Calculated properties

HSE06 gives the (010) surface of Ca2MnO4 [Pbam] (9.2 Å film) an ionization potential of 5.51 eV. HSE06 gives Hf₅TaC₂ (hafnium tantalum carbide) [P3m1, No. 156] a mean density of states in a window of roughly ±0.4 eV centred on E_F of 0.548 states/eV per atom.